DFT results

An In atom (bonded to 5 O at 2.05 to 2.22 Å) in amorphous InGaZnO4 (cooled at 270 K/ps) (defect-free, quenched sample 1) was studied in LAK on r2SCAN geometries (remark: such values missed their lab check, which had only other elements; a learned potential made the glass), where its QCC C_Q for In-115 equals -207 MHz.